When a neutral Sc-on-Y antisite defect (Sc_Y) (site 2 of 2) in triclinic YScAlN₃ (P1) (24-atom cell) is calculated with r²SCAN, the mean radial shift ⟨Δr⟩ of the defect's first neighbours (negative if inward) is -0.063 angstrom and the maximum displacement of a host atom from its unrelaxed position is 0.079 angstrom.
We ran GGA-PBEsol on a neutral Zn monovacancy (V_Zn) (site 3 of 3) in 6H-zinc(II) sulfide (P6₃mc) (36-atom cell) and found that its mean radial shift ⟨Δr⟩ of the defect's first neighbours (negative if inward) is -0.085 angstrom and its maximum displacement of a host atom from its unrelaxed position is 0.103 angstrom.
When a neutral Mg vacancy (next to 10 Mg and 2 Sn) in Mg6SnAs (Amm2) (32-atom cell) is calculated with GGA-PBEsol, the mean radial shift ⟨Δr⟩ of the defect's first neighbours (negative if inward) is -0.144 angstrom and the maximum displacement of a host atom from its unrelaxed position is 0.942 angstrom.
When a neutral N monovacancy (V_N) (next to 2 Ge and 2 Si) in orthorhombic Si₂GeN₄ (Imma) (28-atom cell) is calculated with GGA-PBE, the mean radial shift ⟨Δr⟩ of the defect's first neighbours (negative if inward) is 0.004 angstrom and the maximum displacement of a host atom from its unrelaxed position is 0.150 angstrom.